compound	system	functional	remark	Zn 2p core-level binding energy shift relative to the Zn average in the defect-free film [eV]
amorphous InGaZnO4 of low density (5.53 g/cm³)	Zn atom (neighbours O at 1.93, 1.94 and 2.07 Å; H at 1.76 Å; nearest metal In at 2.84 Å; 1.76 Å from the defect) at interstitial H (charge -1; as H on metal; nearest metals Zn at 1.8 Å, In at 1.9 Å, Zn at 2.5 Å, Ga at 2.8 Å and In at 3.1 Å)	HSE06 ΔSCF on r2SCAN geometries	not checked against measurements; a learned potential made the glass; usually not the lowest form at this charge; without the cell's charged background, about 0.2 eV higher per unit of positive charge	-0.19
amorphous In-Zn oxide (In:Zn = 1:3)	Zn atom (neighbours O at 1.94, 1.96 and 2.03 Å; H at 1.64 Å; nearest metal Zn at 2.79 Å; 1.64 Å from the defect) at an O vacancy holding two H (charge 0; as two H on metals; the missing O was bonded to 2 In and 2 Zn; nearest metals Zn at 1.9 Å, Zn at 2.3 Å, In at 2.4 Å, In at 2.6 Å and Zn at 2.7 Å)	LAK ΔSCF on r2SCAN geometries	not checked against measurements; a learned potential made the glass; includes a lasting rearrangement of the glass	0.12
amorphous In-Ga-Zn-O (In:Ga:Zn = 1:3:2)	Zn atom (neighbours O at 1.96, 1.97 and 1.98 Å; H at 1.69 Å; nearest metal Ga at 3.27 Å; 1.69 Å from the defect) at interstitial H (charge -1; as H on metal; nearest metals Zn at 1.7 Å, Zn at 2.1 Å, Ga at 2.5 Å, In at 3.2 Å and Zn at 3.4 Å)	HSE06 ΔSCF on r2SCAN geometries	not checked against measurements; a learned potential made the glass; usually not the lowest form at this charge; without the cell's charged background, about 0.2 eV higher per unit of positive charge	-0.43
amorphous Ga-Zn oxide (Ga:Zn = 1:2)	Zn atom (with a share of the trapped electrons; neighbours O at 2.08, 2.10, 2.14 and 2.20 Å; nearest metal Zn at 2.52 Å; 4.44 Å from the defect) at interstitial H (charge -1; as a hydroxyl; nearest metals Ga at 2.4 Å, Zn at 2.5 Å, Zn at 2.5 Å, Zn at 2.6 Å and Zn at 3.0 Å)	HSE06 ΔSCF on r2SCAN geometries	not checked against measurements; a learned potential made the glass; it may ionize in a larger cell; metals trap two of the electrons, and in HSE06 such forms are almost never as stable as charge +1; without the cell's charged background, about 0.2 eV higher per unit of positive charge	-0.55
amorphous In-Ga-Zn oxide (In:Ga:Zn = 1:1:2)	Zn atom (neighbours O at 2.02, 2.04, 2.04 and 2.13 Å; H at 1.67 Å; nearest metal Zn at 2.82 Å; 1.66 Å from the defect) at interstitial H (charge -1; as H on metal; nearest metals Zn at 1.7 Å, In at 1.9 Å, Zn at 2.3 Å, Zn at 2.9 Å and Ga at 3.1 Å)	HSE06 ΔSCF on r2SCAN geometries	not checked against measurements; a learned potential made the glass; usually not the lowest form at this charge; includes a lasting rearrangement of the glass; without the cell's charged background, about 0.2 eV higher per unit of positive charge	-0.11
amorphous In-Ga-Zn-O (In:Ga:Zn = 3:1:2)	Zn atom (neighbours O at 1.84, 1.93 and 1.96 Å; nearest metal In at 2.84 Å; 2.28 Å from the defect) at an O vacancy (charge +2; the missing O was bonded to 1 In, 1 Ga and 2 Zn; nearest metals Zn at 2.3 Å, In at 2.7 Å, Zn at 2.7 Å, Ga at 2.9 Å and Ga at 3.3 Å)	LAK ΔSCF on r2SCAN geometries	not checked against measurements; a learned potential made the glass; without the cell's charged background, about 0.2 eV higher per unit of positive charge	0.60
amorphous In-Ga-Zn-O (In:Ga:Zn = 2:1:1)	Zn atom (neighbours O at 1.87, 2.06, 2.20 and 2.20 Å; H at 1.90 Å; nearest metal Ga at 2.85 Å; 1.9 Å from the defect) at an O vacancy holding two H (charge 0; as two H on metals; the missing O was bonded to 2 In and 2 Zn; nearest metals Zn at 2.0 Å, In at 2.1 Å, In at 2.2 Å, Zn at 2.5 Å and Zn at 3.4 Å)	HSE06 ΔSCF on r2SCAN geometries	not checked against measurements; a learned potential made the glass	0.55
amorphous In-Ga-Zn oxide (In:Ga:Zn = 1:1:4)	Zn atom (with a share of the trapped electrons; neighbours O at 1.98, 2.03 and 2.03 Å; nearest metal Zn at 2.52 Å; 1.76 Å from the defect) at an O vacancy (charge 0; the missing O was bonded to 4 Zn; nearest metals Zn at 1.5 Å, Zn at 1.8 Å, Zn at 1.9 Å, Zn at 3.2 Å and Zn at 3.3 Å)	r2SCAN ΔSCF	not checked against measurements; a learned potential made the glass	-0.04
amorphous Ga-Zn oxide (Ga:Zn = 1:1)	Zn atom (neighbours O at 1.89, 1.98, 2.01 and 2.12 Å; nearest metal Zn at 2.80 Å), defect-free, quenched sample 2	HSE06 ΔSCF on r2SCAN geometries	not checked against measurements; a learned potential made the glass	-0.10
indium zinc oxide (amorphous, 1 In per 5 Zn)	Zn atom (neighbours O at 1.94, 1.94 and 1.95 Å; H at 1.64 Å; nearest metal Zn at 2.97 Å; 1.64 Å from the defect) at interstitial H (charge -1; as H on metal; nearest metals Zn at 1.6 Å, Zn at 1.7 Å, Zn at 2.4 Å, Zn at 2.6 Å and Zn at 3.1 Å)	r2SCAN ΔSCF	not checked against measurements; a learned potential made the glass; usually not the lowest form at this charge; without the cell's charged background, about 0.2 eV higher per unit of positive charge	0.07
amorphous In-Ga-Zn-O (In:Ga:Zn = 1:4:1)	Zn atom (neighbours O at 1.91, 1.97, 2.11, 2.31 and 2.41 Å; nearest metal Ga at 2.86 Å), undefected host, quenched structure no. 1	r2SCAN ΔSCF	not checked against measurements; a learned potential made the glass	0.65
amorphous In-Ga-Zn-O (In:Ga:Zn = 4:2:3)	Zn atom (with a share of the trapped electrons; neighbours O at 1.92, 2.01 and 2.09 Å; nearest metal In at 2.65 Å; 4.87 Å from the defect) at interstitial H (charge -1; as a hydroxyl; nearest metals In at 2.6 Å, In at 2.8 Å, Zn at 2.8 Å, In at 2.9 Å and Zn at 3.0 Å)	r2SCAN ΔSCF	not checked against measurements; a learned potential made the glass; it may ionize in a larger cell; metals trap two of the electrons, and in HSE06 such forms are almost never as stable as charge +1; without the cell's charged background, about 0.2 eV higher per unit of positive charge	-0.18